* SnNbSe2Te2, free-standing 2D crystal, +1.2% in-plane biaxial strain: LDA (remark: doubtful) workfunction 5.29 eV
* ordered HfS0.5SeTe0.5, free-standing 2D crystal, -0.8% in-plane biaxial strain: PBE (remark: doubtful) workfunction 4.88 eV
* Hf2ZrSnSe8, sheet, +1% biaxial strain in its plane: PBE workfunction 5.75 eV
* WMoTe4, sheet: HSEsol (remark: doubtful: this k-mesh is coarse for a metal) workfunction 4.69 eV
* WMoS4, sheet, +1% uniaxial strain in its plane, at right angles to a shortest lattice vector: PBE workfunction 5.79 eV
* SbPbPCl, free-standing 2D crystal: RPBE (remark: doubtful) workfunction 3.67 eV
* ZrVP2Cl2, sheet: revPBE (remark: doubtful) workfunction 4.94 eV
* SnVSe4, free-standing 2D crystal: PBEsol workfunction 5.42 eV
* Sc2ZnS4, free-standing 2D crystal: PBEsol (remark: doubtful) workfunction 6.49 eV
* ordered Ta0.5Nb0.5Te2, free-standing 2D crystal: HSEsol (remark: doubtful: this k-mesh is coarse for a metal) workfunction 5.04 eV
* GeBiSbS4, free-standing 2D crystal, uniaxial strain εyy = +1%, y in-plane and ⊥ shortest lattice vector: vdW-DF (remark: doubtful) workfunction 6.33 eV
* NbSSe, sheet: r2SCAN (remark: doubtful) workfunction 5.99 eV